Within r2SCAN+rVV10, one Zn adatom on free-standing monolayer 1H-MoS2 with one Mo replaced by Re (at its landing site) (remark: the spin state depends on the k-mesh) is found to have a Hirshfeld spin moment of Zn of 0.00 μB and a net magnetic moment (spin) of 1 μB.
Within r2SCAN+rVV10, one Zn atom on free-standing pristine monolayer 1T-TiS2 (where it lands) (remark: the spin state depends on the k-mesh) is found to have a Hirshfeld spin moment of Zn of 0.01 μB and a net magnetic moment (spin) of 0.98 μB.